1T-TiS₂, -1% biaxial strain in the (0001) plane by GFN1-xTB (tight binding) (remark: doubtful: it relaxed to a cell whose proportions differ from the given one's by over 8%) -> minimum optical phonon frequency ω_min at the Γ point (imaginary modes negative) 229.7 cm⁻¹
Ti2CrB2 (P4/mbm) by DFT-PBE -> minimum optical phonon frequency ω_min at the Γ point (imaginary modes negative) 179.4 cm⁻¹
NbSi₃C₂Ge₂ (Cm, monoclinic) by GFN1-xTB (tight binding) -> minimum optical phonon frequency ω_min at the Γ point (imaginary modes negative) 71.87 cm⁻¹
SnSi₇ (Pm, monoclinic), +1.5% biaxial strain in the (100) plane, other dimensions held by DFT-PBE -> minimum optical phonon frequency ω_min at the Γ point (imaginary modes negative) 53.98 cm⁻¹
Sb₂S₃, two-dimensional structure by PET-OMAD-S (machine-learned potential) -> minimum optical phonon frequency ω_min at the Γ point (imaginary modes negative) 51.41 cm⁻¹
ScInN2 (P4/mmm), at 3 GPa by SevenNet-0 (machine-learned potential) -> minimum optical phonon frequency ω_min at the Γ point (imaginary modes negative) 153.2 cm⁻¹
GaAlAsSb (P3m1, trigonal) by DFT (LDA) -> minimum optical phonon frequency ω_min at the Γ point (imaginary modes negative) 50.80 cm⁻¹
MgAg₂In (Fm3̄m, cubic), on the lattice of MgAg2Cd by PET-OMat-S (machine-learned potential) -> minimum optical phonon frequency ω_min at the Γ point (imaginary modes negative) 83.01 cm⁻¹
WMoN₂ (P6₃/mmc, hexagonal) by PET-OMat-S (machine-learned potential) -> minimum optical phonon frequency ω_min at the Γ point (imaginary modes negative) 76.58 cm⁻¹
In₃PAsSb (P3m1, trigonal) by PET-OMat-S (machine-learned potential) -> minimum optical phonon frequency ω_min at the Γ point (imaginary modes negative) 30.93 cm⁻¹
Be2Ta (Fd-3m), at 3 GPa by DFT-r2SCAN -> minimum optical phonon frequency ω_min at the Γ point (imaginary modes negative) 182.9 cm⁻¹
Ga₂Al₃Sb₄As (Imm2, orthorhombic) by MACE-MPA-0 (machine-learned potential) -> minimum optical phonon frequency ω_min at the Γ point (imaginary modes negative) 49.57 cm⁻¹
Pb3Ge5 (Pm) by DFT-PBE -> minimum optical phonon frequency ω_min at the Γ point (imaginary modes negative) 23.05 cm⁻¹
La₁₀Ge₃Si₃ (P6̄2m, hexagonal) by MACE-MPA-0 (machine-learned potential) -> minimum optical phonon frequency ω_min at the Γ point (imaginary modes negative) -54.09 cm⁻¹
CdZnO₂ (P3m1, trigonal), +4.5% biaxial strain in the (0001) plane by PBE+D4 -> minimum optical phonon frequency ω_min at the Γ point (imaginary modes negative) 72.22 cm⁻¹
SnZnTe₂ (P4̄m2, tetragonal) by DFT-PBEsol -> minimum optical phonon frequency ω_min at the Γ point (imaginary modes negative) 28.28 cm⁻¹